Nb3SeS8 [C2/m]
functional: r²SCAN+D3(BJ)
remark: doubtful: the cell and its end members may not have kept one structure
mixing energy relative to SeS2 and NbS2 in the C2 structure: 113.1 meV/atom